First-principles data

At the an index that was given by hand level, Co3B2 (space group P4/mbm) (gap: HSE06, wavelength: 248, period: 100, width: 30, height: 150) (remark: with an index that was given by hand) shows a wire-grid extinction ratio at 248 nm of 29.7 dB, a wire-grid transmittance at 248 nm of 45 %, a film's refractive index n at 248 nm of 2.09 and a film's extinction coefficient k at 248 nm of 2.12.
According to r²SCAN, indium sulfide (In3S2) (space group R-3m) (spin-orbit: if heavy) has a logarithmic mean energy of the phonons that couple of 9.0 meV, a London penetration depth without defects in r2SCAN, with any correction for spin-orbit coupling of 83 nm, a coherence length without defects in r2SCAN, with any correction for spin-orbit coupling of 611 nm, a spread of the superconducting gap over the Fermi surface in r2SCAN, with any correction for spin-orbit coupling of 22 % and a product of λ and the phonons' mean square energy in r2SCAN, with any correction for spin-orbit coupling of 101 meV².
At the r2SCAN+rVV10 level, Ga4AsP3 (111) (space group Amm2) shows a surface energy of 1.19 J/m².
According to HSEsol, Ga2Ag2Te3S (space group C2) has a static permittivity of 10.6.
At the Boltzmann equation in the hybrid HSE06 level, copper mercury manganese oxide (CuHgMn2O6) (space group C2/m) (temperature: 300) shows a mean width of the phonons, as a share of their frequency, at 300 K by the Boltzmann equation in HSE06 of 0.99 % and a share of the lattice thermal conductivity that is tunnelling between modes at 300 K by the Boltzmann equation in HSE06 of 0.63 %.
According to phonons alone in PBEsol, at 300 K, hafnium zirconium nitride (Hf3ZrN4) (space group Pm-3m) has a mean free path of electrons at 300 K of 6.2 nm.
At the r²SCAN level, the La-Zn-Sn compound LaZnSn (space group P6_3/mmc) shows a width of the hyperbolic range of photon energy of 0.00 eV, a chroma C* of 3, a lightness L* of 77, a redness a* of 1, a yellowness b* of 3 and a least plasma energy over polarisations of 1.22 eV.
At the r2SCAN+rVV10 level, Al2Na2Te3S (space group P1) shows a net moment of 0.00 μB per atom.